Calculated properties

Formula; Symmetry; Case; Method; Remark; Quadrupole coupling eQVzz/h of ⁹⁹Tc [MHz]
α-Al2O3; R-3c; Tc on Al's site, charge -1, spin 1/2, about C3 symmetry, nucleus: Tc with 6 O at 2.07 to 2.10 Å, part of the defect and with the most spin; PBEsol on HSE06 geometries; not checked against measurements; -49.7